RbAu3PI (P3m1) (+3% [11-20]/[0001] shear strain) was studied in DFT (PBEsol) (remark: doubtful: the gap is so narrow that the bands may be crossed or inverted), where its calculated min. direct gap equals 0.476 eV.
Within AM05, Co2NCl (P3m1) is found to have a volume of 12.2 A^3/atom.
Within DFT (PBEsol), an ultrathin sheet of Bi3SbTe6 (+0.5% uniaxial strain along the shortest lattice vector) is found to have an ionisation energy of 5.27 eV.
Within DFT (PBE), ordered Sn0.375Ge0.375Si0.25 (P3m1) (under an applied pressure of 3 GPa) is found to have a volume of 25.8 A^3/atom.
Within DFT (PBEsol), Ni3Ag3Sn2 (Amm2) ((001)-plane biaxial strain: -2%) is found to have a distance from nickel to the furthest atom in its first coordination sphere of 3.186 Å and a (001) out-of-plane strain of 3.396 %.
Within DFT (PBE), IrCo3 (R-3m) is found to have a N(E) within ~0.2 eV of E_F of 1.347 states/eV per atom, an average v_F of 2.849 10⁵ m/s, a spin polarization around the Fermi energy of -40.04 % and a highest spin moment of any atom of 1.765 μB.
Within MACE-MPA-0 (machine-learned potential), Fe6PtAu (P4/mmm) is found to have an elastic stiffness c44 of 89.69 GPa.
AlBNP (P-6m2) ((0001)-plane biaxial strain: +1.5%) was studied in PBE+D3, where its ΔE vs. the undeformed cell equals 11.24 meV per atom and its mean in-plane stress (negative in compression) equals 7.895 GPa.
NbSiC2 (P3m1) was studied in SCAN, where its enthalpy of formation equals 0.07 eV/atom.
An ultrathin sheet of MoS2 (biaxial strain ε_∥ = +1.5%) was studied in HSE06 hybrid DFT, where its electron affinity χ equals 4.26 eV.
Within DFT (PBEsol), Pt6GeAl (P4/mmm) (at 1.5 GPa) is found to have a volume of 14.7 A^3/atom.
Within PET-MAD-S 1.6 (machine-learned potential), TiTa2NbC4 (R3m) (+2% biaxial strain in the (0001) plane, other dimensions held) is found to have a ΔE vs. the undeformed cell of 14.79 meV per atom and a mean in-plane stress (negative in compression) of 10.57 GPa.